Within RPBE//rev-vdW-DF2, the reaction Mo((CH3)3CN)2(N(CH3)2)2* → Mo((CH3)3CN)2(CH3NCH2)(N(CH3)2)* + H* on Mo(110) precovered with 9.1 NH per nm² (periodic surface cell of 1.75 square nanometres) (remark: the layer rearranges into a higher form than its reference, and a lower one may exist) is found to have an E_TS relative to the gas-phase reactant of 4.98 eV.
Within RPBE//rev-vdW-DF2, the reaction Ru(EtCp)(dmpd)* → Ru(EtCp)* + dmpd* on Ru(0001) precovered with 0.6 dmpd per nm² (1.59 nm² cell, dmpd: 2,4-dimethylpentadienyl) (remark: the path may rise further; any barrier to entering the layer is left out; only an estimate, as no saddle converged; further bonds break past the saddle) is found to have an E_TS relative to the gas-phase reactant of 2.27 eV.